Computed values

According to HISS, a regular Si-O bond near the interface of SiO2 on Si0.75Ge0.25(001) strained to Si (0.6 Å into the Si0.75Ge0.25 from interface 1, total charge 0, reaction: Si-O + HF → Si-F + H-O) (remark: one path at one site in one model; not checked against measurements) has a forward barrier of 1.08 eV, a reverse barrier of 0.47 eV and a reaction energy (final less initial state) of 0.61 eV.